DFT results

1. rhombohedral YOF [R-3m], interstitial Ni: DFT-HSE06 nearest-neighbor Ni-O distance (charge state +4) 1.94 Å, nearest-neighbor Ni-O distance (charge state +3) 1.93 Å, nearest-neighbor Ni-O distance (charge state +2) 2.16 Å, nearest-neighbor Ni-O distance (charge state +1) 2.01 Å, nearest-neighbor Ni-O distance (charge state 0) 1.96 Å, nearest-neighbor Ni-O distance (charge state -2) 2.06 Å